compound, space group, case, functional, remark, result
monoclinic HgAg2GeS3Te, Cm, "(010) surface plane, t_film = 4.0 Å", HISS, -, IP 6.54 eV
Pb3SSe2, C2/c, -, revTPSS, -, calculated largest energy gap near the Fermi level 0.410 eV; calculated HOMO-LUMO energy gap ΔE_HL 0.410 eV
CaMg2Rh, Pnma, "(010) surface, 7.8 Å film", DFT (PBEsol), -, E_vac − E_F 3.25 eV
tetragonal VNbGe2Sb2, P4mm, "Zr_{Nb} center, substitution level 1/4", DFT (r2SCAN), -, energy of substitution -0.67 eV
tetragonal CuCa3N2O, P4/mmm, "(110) surface plane, t_film = 7.4 Å", DFT (r2SCAN), -, mean nearest-neighbor separation 2.097 Å; slab thickness between the outermost nuclei 5.065 Å; shortest interatomic distance d_min 1.794 Å
rhombohedral GeSb2Te4, R3m, "B_{Sb} center (site 1 of 2), substitution level 1/8", r2SCAN+rVV10, -, a 4.178 Å; unit cell dimension c 43.40 Å; average nearest-neighbor distance at the 6-coordinate dopant site 2.868 Å; atomic volume change ΔΩ/Ω_0 -0.937 %
W2TiMoSe8, Cm, "Nb substituting for W (site 2 of 2), 1 in 4", HSE06+D3(BJ), -, N(E) within ~0.4 eV of E_F 0.291 states/eV per atom
tetragonal PbCaTe2, P4/mmm, -, MACE-MPA-0 (machine-learned potential), -, G_H 21.44 GPa; VRH Young's modulus 53.87 GPa; elastic modulus C11 62.16 GPa; elastic modulus C12 33.34 GPa; elastic modulus C13 14.28 GPa; elastic modulus C33 83.53 GPa
triclinic CuMg2As2O8, P-1, "(001) surface plane, t_film = 18.6 Å", optB88-vdW, -, total magnetic moment per atom 0.08 μ_B/atom
Pt2Ti, -, "thin film exposing the (010) face, around 8 Å in thickness", DFT (r2SCAN), -, N(E) within ~0.2 eV of E_F 1.029 states/eV per atom
Ti5WRu6, Immm, "(001) surface, 12.9 Å film", GAM, -, N(E) within ~0.2 eV of E_F 0.651 states/eV per atom
rhombohedral Zr5S8, R-3m, "Te_{S} center (4-fold site), substitution level 1/32", DFT (r2SCAN), "doubtful: the cells may differ in a second way, such as a distortion that only some of them made, so their differences needn't come from the stated change", energy of substitution 1.74 eV
monoclinic PtBr2I2, C2/m, "Te_{Br} center, substitution level 1/10", DFT-LDA, -, calculated HOMO-LUMO energy gap ΔE_HL 0.000 eV
tetragonal AgCoZr4, P4/mmm, -, DFT (r2SCAN), doubtful: it includes the strain energy of another functional's geometry, heat of formation -0.15 eV/atom
tetragonal Pt3CaSi, I4mm, -, hybrid DFT (HSE06), -, N(E) within ~0.2 eV of E_F 0.185 states/eV per atom
Y9In3N2, P-3m1, "Pb substituting for In (site 2 of 2), 1 in 6", BLYP, -, N(E) within ~0.4 eV of E_F 0.738 states/eV per atom
La6As2SbBiP2, C2/m, -, DFT (r2SCAN), -, heat of formation -1.65 eV/atom
Ti3VC2Sb2, P3m1, "(11-20) surface, 6.4 Å film", r2SCAN+SOC, doubtful: it includes the strain energy of another functional's geometry, surface energy σ 1.74 J/m²
monoclinic MoNbZr6C8, C2/m, "neutral Vac_{C} center (site 2 of 4), 48 atoms/cell", DFT (PBEsol), -, N(E) within ~0.4 eV of E_F 0.250 states/eV per atom
rhombohedral Ti3Al4O12, R-3, -, rigid-ion Morse (force field), -, average volume per atom 9.3 Å^3/atom
orthorhombic Ag3Pt5, Cmmm, "neutral Pt_{Ag} center (next to 4 Ag and 8 Pt), 32 atoms/cell", r2SCAN+SOC, -, N(E) within ~0.4 eV of E_F 0.824 states/eV per atom
orthorhombic MoP2, Cmc21, "(100) surface plane, t_film = 9.4 Å", DFT (PBEsol), -, E_vac − E_F 4.40 eV
monoclinic Pd3Pt4Fe2, C2/m, "(001) surface plane, t_film = 15.4 Å", DFT (PBEsol), -, N(E) within ~0.2 eV of E_F 1.008 states/eV per atom; electron spin polarization in an energy window around E_F -25.84 %
ZrTiVN3, P3m1, "C substituting for N (next to 3 Ti and 3 V), 1 in 12", DFT (PBEsol), -, energy of substitution 1.41 eV
rhombohedral NbCu3Se3Te, R3m, "S_{Te} center, substitution level 1/4", DD-RSH-CAM, -, calculated largest energy gap near the Fermi level 2.169 eV; calculated HOMO-LUMO energy gap ΔE_HL 2.169 eV
orthorhombic Cu4Ni3Co, Cmm2, "neutral Vac_{Cu} center (site 3 of 3), 32 atoms/cell", r2SCAN+rVV10, -, N(E) within ~0.4 eV of E_F 0.842 states/eV per atom; electron spin polarization in an energy window around E_F -59.35 %; total spin magnetic moment of the cell 14.07 μ_B; largest atomic spin magnetic moment 2.039 μ_B
hexagonal AuYSi, P63mc, "(11-20) surface plane, t_film = 10.6 Å", DFT (PBEsol), -, E_vac − E_F 4.02 eV
Mg2Pt3Si, R-3m, "neutral Mg-on-Si antisite, 24-atom cell, from the pure elements", DFT (r2SCAN), -, ΔE_f 0.55 eV
La2Zr2GeO9, C2/m, -, hybrid DFT (HSE06), -, heat of formation -3.19 eV/atom
hexagonal Hf4SbAsP2, P-6m2, "(11-20) surface plane, t_film = 5.6 Å", DFT (PBEsol), -, E_vac − E_F 4.12 eV
tetragonal Ti4HfC5, I4/m, "neutral Vac_{Ti} center, relative to the pure elements, supercell of 40 atoms", DFT (PBEsol), -, ΔE_f 9.12 eV
monoclinic GaPt3Fe, C2/c, -, DFT (PBEsol), -, average volume per atom 14.3 Å^3/atom